DFT results

GeSe2 glass, one He atom, at one cell's bottleneck, in a ring of 10 Ge and 10 Se atoms, centred 2.5 Å from the nearest atom of the undisturbed glass, closest contact He to Se 2.70 Å / transition-state theory on r2SCAN+rVV10 (remark: not checked against measurements; a learned potential made the glass; uncertain by an order of magnitude or more; a real film may be far more permeable) / base-10 logarithm of the gas permeability of that cell in mol/(m·s·Pa) at 25 °C in the dilute limit: -16.8 / base-10 logarithm of the gas permeability of that cell in mol/(m·s·Pa) at 200 °C in the dilute limit: -15.4 / base-10 logarithm of the gas permeability of that cell in mol/(m·s·Pa) at 400 °C in the dilute limit: -14.7
AlN (aluminum nitride), Zn(Al)–Ca(Al) complex, charge +1, spin 3/2, about Cs symmetry, nucleus: Al with 4 N at 1.85 to 1.95 Å, 1.95 Å from the atom with the most spin, mean of 2 alike / DD-PBE0 on HSE06 geometries (remark: a state with opposed spins is lower; the ground state is unsure; the isotropic part lacks core polarization) / isotropic ²⁷Al HFCC: -7.22 MHz / ²⁷Al dipolar hyperfine coupling b (A∥ = a_iso + 2b): 0.30 MHz
the transition state of the gas-phase ligand exchange Si(CH3)2(OCH3)2 + Al(CH3)3 → Si(CH3)3(OCH3) + Al(CH3O)(CH3)2, singlet path / ωB97X-D3(BJ) / Si-O distance (breaking bond): 1.85 Å / MBO(Si–O) for the breaking bond: 0.65 / Al-C distance (breaking bond): 2.10 Å / MBO(Al–C) for the breaking bond: 0.57 / forming Si–C bond length: 2.25 Å / Mayer bond order of the forming Si-C bond: 0.58
cubic Mo3Si (molybdenum silicide) (Pm-3n, cubic), Ta(Si) center / PBEsol on r2SCAN geometries (remark: not checked against measurements) / dissolution energy of Ta with elemental bulk Ta and Si as reference states: 2.17 eV
Si4O5N2 on Si(001), Si atom (bonded to 1 H at 1.58 Å, 1 O at 1.66 Å, 1 F at 1.70 Å and 2 Si at 2.34 to 2.39 Å; bonded to the added F; 0.9 Å into the Si from the interface) at a regular Si-Si bond with added F (charge -1; 1.0 Å into the Si from the interface) in a stack / PBEsol ΔSCF on HSE06 geometries (remark: atoms' shifts narrowly missed their lab check; one small model of the interface; atoms move off their sites; a bond of the stack has broken; the frozen core made Si's shifts 12% too large in test molecules) / XPS binding-energy shift of Si 2p from the same atom's defect-free value: -0.62 eV / initial-state contribution to the Si 2p core-level shift relative to the same atom without the defect: -0.97 eV / final-state (screening) contribution to the Si 2p binding energy shift relative to the same atom in the defect-free structure: 0.35 eV
4H-SiC (P63mc, hexagonal), Mn(Si) center, 4H polytype, quasi-cubic (k) Si site, charge state -1, 4 unpaired electrons, no free-carrier scattering, 1×10²⁰ cm⁻³, 300 K, RTA / r2SCAN + T-matrix and Boltzmann transport (remark: this method missed its lab check on dopants that give free carriers; the defect's scattering is probably a little low; leaves out scattering by the defect's spin or reorientation; rough, as its electronic state depends on the k-points; sensitive to a small gap between the defect's levels) / phonon frequency at 50% thermal conductivity accumulation: 2.5 THz / phonon mean free path at 50% cumulative thermal conductivity: 1800 nm
α-cristobalite SiO2(101) with 4.9 single silanols per nm², band of the bend of CH bonded to two C and Ru (the 7th highest in wavenumber of 8 such; one mode per cell) at the reacting site after the step Ru(chd)(CO)3 → Ru(chd)(CO)2* + CO (chd = 1,3-cyclohexadiene), 1.6 nm² cell / r2SCAN+rVV10 (remark: not checked against measurements; the product may have lower forms) / IIR per cell (E ⊥ surface): 19 km/mol
rock-salt SrO supercell with 1 of its 16 Sr atoms replaced by Be, SG R3m, σij = 0, pseudocubic a ≤ b ≤ c / PBEsol (remark: not checked against measurements; includes local shifts around the defects) / average a-axis polar displacement of strontium atoms: 0.039 Å / mean polar off-centring of strontium along the b axis: 0.039 Å / average polar shift of Sr in the c direction: 0.039 Å / ionic contribution to the polarization based on formal charges: 13.4 μC cm⁻²
amorphous Ga-Zn oxide (Ga:Zn = 5:1), Ga atom (bonded to 4 O; 2.42 Å from the defect) at interstitial H (charge -1; as a hydroxyl; nearest metals Ga at 2.3 Å, Ga at 2.4 Å, Ga at 2.6 Å, Zn at 2.7 Å and Ga at 3.1 Å) / HSE06 on r2SCAN geometries (remark: such values missed their lab check; a learned potential made the glass; metals trap two of the electrons) / ⁷¹Ga NMR quadrupolar coupling parameter C_Q: 9.6 MHz
the reaction Mo((CH3)3CN)2(N(CH3)2)2* → Mo((CH3)3CN)2(CH3NCH2)(N(CH3)2)* + H* on Si-terminated tetragonal MoSi2(112) precovered with 4.8 Cl per nm², 1.65 nm² cell / rev-vdW-DF2 (remark: this method missed its lab check on clean surfaces' barriers; the surface itself rearranges; the layer rearranges into a higher form than its reference, and a lower one may exist; it binds differently on the clean surface) / ETS(covered) − ETS(clean), both relative to the gas phase: 1.63 eV
COH* → CO* + H* over the clean Al-terminated D023-ZrAl3(110) surface / rev-vdW-DF2 / oxygen-hydrogen distance in the activated complex (bond being broken): 1.38 Å / magnitude of the imaginary frequency at the transition state in the rigid-slab approximation: 1074 1/cm / net charge on the adsorbate at the saddle point (Bader partitioning): -2.21 e / ZPE correction to the forward barrier: -0.18 eV
non-crystalline Ga-Zn oxide of metal composition Ga:Zn = 2:1, hydroxyl's O at interstitial H (charge +1) / HSE06 on r2SCAN geometries (remark: such values missed their lab check; a learned potential made the glass; some sites include a lasting rearrangement of the glass) / 8-site mean of the magnitude of C_Q = eQV_zz/h for O-17 bound to 1 Ga and 2 Zn: 5.17 MHz
monoclinic ZrO2 (P21/c), Ga on Zr's site, net spin 2 μB at charge +1 and 1 μB at charge 0, in a metastable form at charge 0 / DD-r2SCAN (remark: the same atoms are lower as another defect; from an extrapolated curve; such barriers missed their lab check, and real ones can be far lower) / Marcus-theory energy barrier to electron capture, initial charge +1: 2.22 eV
interstitial H near the interface of amorphous HfO2 on amorphous Al2O3, 2.7 Å into the amorphous HfO2 from interface 1, bonded to 1 O at charge +1, bonded to 2 Hf at charge -1 / TASK (remark: one site in one model; includes a wider rearrangement of the stack; its depth differs with its charge; the same calculation in HSE06 missed its lab check) / (+1/-1) charge transition level above the a-HfO2 VBM: 2.96 eV
intermediate in the aqueous cleavage of the Si-N bond of Si(NHSiH3)2(NH2)-NH2 (a cluster model of silicon nitride) by HF2⁻ with NH4⁺, 3 further explicit waters, etchant at 1 mol/L, its parts already together, associative path; at this point: adduct / ωB97M-V/SMD//B3LYP-D4 / Si–N(leaving group) Wiberg bond index: 0.43 / intrinsic atomic orbital partial charge on the central silicon atom: 1.75 e / IAO-derived partial atomic charge on the N being displaced: -0.77 e / Si-F WBO (newly formed bond): 0.45
Ga dangling bond back-bonded to three N atoms near the interface of SiO2 on the polar faces of GaN, 0.7 Å into the GaN from interface 1, the Ga face, (0001), of GaN against SiO2, total charge 0, reaction: among the atoms of Ga-H + H′2, a step that breaks Ga-O, Ga-H and H-H and forms Ga-H and H-H / r2SCAN (remark: one path at one site in one model; not checked against measurements) / EIS − [E(neutral passivated site) + E(H2, gas)]: -0.03 eV